DFT results

orthorhombic Cd₆SSe₅ (Cmmm), neutral hydrogen interstitial (Hᵢ), 24-atom host supercell by HSEsol => density of states within about 0.4 eV of the Fermi energy 0.062 states/eV per atom
monoclinic Nb₂Zr₄Hf₂CN₇ (C2/m), dopant pair: middle by HISS => density of states within about 0.4 eV of the Fermi energy 0.287 states/eV per atom
D03 Fe3Ga (Fm-3m), Si substituting for Fe (next to 8 Fe), 4.17% Si by AM05 => density of states within about 0.4 eV of the Fermi energy 1.020 states/eV per atom, spin polarisation in the vicinity of the Fermi level -28.19 %, net μ_spin per cell 42.4 μB, maximum site-projected spin moment 2.439 μB
monoclinic ZrSc₃O (Cm), neutral scandium vacancy (V(Sc)) (site 2 of 4), 30-atom host supercell by HSE06 => density of states within about 0.4 eV of the Fermi energy 0.695 states/eV per atom
MoAl12 (Im-3), V substituting for Mo, 1 in 4 by vdW-DF2 (remark: doubtful) => density of states within about 0.4 eV of the Fermi energy 0.378 states/eV per atom
trigonal Ti₂HfC₂N (P3m1), neutral carbon vacancy (V(C)) (next to 6 Ti), 54-atom host supercell by vdW-DF2 => density of states within about 0.4 eV of the Fermi energy 0.261 states/eV per atom
monoclinic TaZr₄S₁₀ (C2/m) by r2SCAN => density of states within about 0.4 eV of the Fermi energy 0.270 states/eV per atom
orthorhombic Rh₆Mg₅Si (Cmmm) by r2SCAN => density of states within about 0.4 eV of the Fermi energy 0.421 states/eV per atom
monoclinic La₄SbP₂Se (P2/m), neutral oxygen interstitial (Oᵢ), 32-atom host supercell by vdW-DF2 => density of states within about 0.4 eV of the Fermi energy 0.233 states/eV per atom
Ru2Rh3Co5 (P3m1) by WC => density of states within about 0.4 eV of the Fermi energy 1.214 states/eV per atom, spin polarisation in the vicinity of the Fermi level -11.68 %, maximum site-projected spin moment 1.740 μB
tetragonal Au₂Ti (I4/mmm) by optB88-vdW+SOC => density of states within about 0.4 eV of the Fermi energy 0.720 states/eV per atom, maximum site-projected spin moment 0.278 μB, magnitude of the largest atomic orbital magnetic moment 0.051 μB
tetragonal Al₂AgTe₄ (P-42m) by HSE03 => density of states within about 0.4 eV of the Fermi energy 0.384 states/eV per atom
orthorhombic SnGaAuZr (Pmmm), neutral gallium-on-gold antisite defect (Ga(Au)), 32-atom host supercell by optB86b-vdW => density of states within about 0.4 eV of the Fermi energy 0.438 states/eV per atom
orthorhombic AlNi₅ (Cmmm), zinc-on-aluminum substitution (Zn(Al)), on 1 of 6 sublattice sites by PBEsol => density of states within about 0.4 eV of the Fermi energy 1.245 states/eV per atom, spin polarisation in the vicinity of the Fermi level -26.68 %, net μ_spin per cell 7.87 μB, maximum site-projected spin moment 0.312 μB
trigonal Sn₃Zn₆Sr₂ (P31m), neutral strontium-on-tin antisite defect (Sr(Sn)), 33-atom host supercell by r2SCAN => density of states within about 0.4 eV of the Fermi energy 0.248 states/eV per atom
cubic Ir₆Sc₂B (Fm-3m), niobium-on-scandium substitution (Nb(Sc)), on 1 of 8 sublattice sites by N12 => density of states within about 0.4 eV of the Fermi energy 0.434 states/eV per atom